Simulation summary

| crystal | symmetry | system | theory | remark | highest Γ-point phonon frequency [cm-1] |
|---|---|---|---|---|---|
| LaMnFeGe$_2$ | I$\bar{4}$m2, tetragonal | - | PBEsol | without LO-TO splitting | 296 |
| Ni2In-type MnCoGe | - | +0.8% biaxial strain in the (10-10) plane | HSE06 | without LO-TO splitting | 260 |
| CaCo2Si2 | I4/mmm | +2.4% biaxial strain in the (001) plane | HSE06 | without LO-TO splitting | 383 |
| α-VIr | Cmmm | +2.4% uniaxial strain along [010], other dimensions held | PET-OMat-S (machine-learned potential) | without LO-TO splitting | 286 |
| MgSnO3 | R32 | - | PET-OMAD-S (machine-learned potential) | without LO-TO splitting | 629 |
| Au$_2$In | Cmc2$_1$, orthorhombic | - | PET-OMat-S (machine-learned potential) | doubtful: it relaxed to a cell whose proportions differ from the given one's by over 8%; without LO-TO splitting | 150 |
| YTiPdCu | F-43m | - | PBEsol | without LO-TO splitting | 198 |
| Ga2Al3As5 | I-4m2 | - | PBEsol | without LO-TO splitting | 385 |
| Ir$_3$In$_2$Al | P4/mmm, tetragonal | +2.4% biaxial strain in the (001) plane | PBEsol | without LO-TO splitting | 347 |
| BiAgSeS | P3m1, trigonal | on the lattice of YAgSeS | PBEsol | without LO-TO splitting | 322 |
| Cs$_3$AgTe | P6$_3$/m, hexagonal | -1.5% uniaxial strain along [0001], other dimensions held | HSE06 | without LO-TO splitting | 146 |
| RhPt$_3$ | Pm$\bar{3}$m, cubic | - | LDA | without LO-TO splitting | 215 |
| ZrSe$_5$ | Cmcm, orthorhombic | -0.8% uniaxial strain along [001] | r2SCAN+D3(BJ) | without LO-TO splitting | 308 |
| V4NiZn | P4/mmm | - | PET-OMat-S (machine-learned potential) | without LO-TO splitting | 282 |
| CaLa$_2$Cu | R$\bar{3}$m, rhombohedral | - | PBEsol | without LO-TO splitting | 140 |
| HfNb$_2$Mo$_3$ | P4/mmm, tetragonal | - | PBEsol | without LO-TO splitting | 244 |
| Cs2SrMnBr6 | Fm-3m | - | HSE06 | without LO-TO splitting | 170 |
| Cd$_5$S$_2$Se$_2$Te | R3m, rhombohedral | - | r2SCAN | without LO-TO splitting | 285 |
| TiMnSb | P4/nmm, tetragonal | - | HSE06 | without LO-TO splitting | 340 |
| Ga$_6$Se$_5$S | P3m1, trigonal | at 1.5 GPa | HSE06+D3(BJ) | without LO-TO splitting | 346 |
| YZn$_2$Ge | P4/mmm, tetragonal | +2.4% biaxial strain in the (001) plane | r2SCAN | without LO-TO splitting | 203 |
| Sr2Fe2OS2Cl2 | I4/mmm | +1% uniaxial strain along [001] | PBEsol | without LO-TO splitting | 359 |
| Ti$_2$Nb$_3$ | R$\bar{3}$m, rhombohedral | - | SevenNet-0 (machine-learned potential) | without LO-TO splitting | 156 |
| SrCaBi4O8 | Cm | - | r2SCAN+D3(BJ) | without LO-TO splitting | 684 |